Computed values

formula & symmetry & system & method & remark & result \\
\hline
tetragonal Co3Pt(100) surface & I4/mmm & 3.6 Å film & r2SCAN & doubtful: it includes the strain energy of another functional's geometry & specific surface energy 2.21 J m-2 \\
orthorhombic La5IrGa2(100) surface & Pbam & 19.8 Å film & r²SCAN+SOC & - & DOS near E_F (about ±0.2 eV) 0.957 states/eV per atom \\
monoclinic VFe5S8 & Pm & - & PET-OMat-S (machine-learned potential) & doubtful: the cell and its end members may not have kept one structure & enthalpy of mixing ΔH_mix from the P63/m end members V3S4 and Fe3S4 -5.740 meV/atom \\
tetragonal Cr12Ga2Sn & I4/m & - & HSE06 & - & DOS near E_F (about ±0.4 eV) 0.390 states/eV per atom; enthalpy of mixing ΔH_mix from the I4/m end members Cr4Sn and Cr4Ga -0.823 meV/atom \\
Y4GeBiSe2 & P2/m & - & r2SCAN & - & cell length a 7.253 Å; b 4.210 Å; lattice parameter c 7.355 Å \\
trigonal TiMoS2Se2 & P3m1 & neutral interstitial F atom, 24-atom cell, from the pure elements & rVV10 & doubtful: the cell, or its vacuum, may be too small for this result & defect formation energy -2.63 eV \\
monoclinic CsRbAg6S4 & C2/m & - & PBEsol & - & hole conductivity effective mass (directional harmonic mean) 0.540 m0; shear modulus (VRH average) 7.57 GPa; E_VRH 18.93 GPa; highest zone-center phonon frequency of the computed cell 362.2 cm⁻¹; Poisson's ratio (Hill) 0.250; v_L (polycrystal) 2.193 km/s \\
tetragonal Ca2Mg3Y & P4/mmm & In replacing Mg (14-fold site), 1 in 12 & r2SCAN & - & DOS near E_F (about ±0.4 eV) 0.790 states/eV per atom \\